Calculations on Hf8C2N3 (C2/m) with HISS yield a DOS near E_F (about ±0.4 eV) of 0.300 states/eV per atom.
Calculations on the (11-20) surface of PtAuAg2 (R-3m) (8.4 Å film) with r2SCAN+rVV10 yield a calculated bandgap energy of 0.00 eV.
Calculations on a neutral Ba vacancy (site 2 of 2) in Ba3Sn2BiO9 (P-3m1) (30-atom cell) with r2SCAN meta-GGA (remark: doubtful: the average over energy may be far from the value at the Fermi level itself, and can even change the other way) yield a DOS near E_F (about ±0.4 eV) of 0.257 states/eV per atom.
With HISS, we obtain for a neutral Mg interstitial in CaMg6Y2 (P-31m) (54-atom cell) a DOS near E_F (about ±0.4 eV) of 0.627 states/eV per atom.
With r2SCAN meta-GGA, we obtain for the neutral point defect Fe_Mg (site 2 of 2) in Rh4FeMg2Ge (P4/mmm) (32-atom simulation cell) a DOS near E_F (about ±0.4 eV) of 0.259 states/eV per atom, a spin polarization around the Fermi energy of -17.06 %, a total magnetic moment per cell of 23.27 μB and a maximum local spin moment of 3.548 μB.
With DFT (PBEsol), we obtain for the (001) surface of UTcC2 (Pnma) (11.0 Å film) a calculated bandgap energy of 0.00 eV.
Calculations on the point defect Ge_Bi (site 1 of 2) in BiAs2S4 (P1) (substituted fraction x = 1/4) with DFT (PBEsol) yield a substitution energy of 0.65 eV.
Calculations on the neutral point defect V_Mn in InMnHfS3 (Cmcm) (pure-element reservoirs, 36-atom supercell) with DFT (PBEsol) (remark: not the ground state) yield a ΔE_f of 0.12 eV.
Calculations on MnTa4 (I4/m) with DFT (PBEsol) yield a bulk modulus K of 222 GPa.
With r2SCAN meta-GGA, we obtain for a (100) thin film of MnGe4Se5 (approximately 9 Å thick) a maximum local spin moment of 4.383 μB.
Calculations on the (100) surface of MnZn2N3 (Cmc21) (14.1 Å film) with HSE06 hybrid DFT (remark: not the ground state; doubtful: this k-mesh is coarse for a metal) yield a valence band maximum below the vacuum level of 5.27 eV.
With optB86b-vdW, we obtain for the (100) facet of AlCuCa (I4/mmm) (6.5 Å thick film) (remark: doubtful) a vacuum work function of 3.44 eV.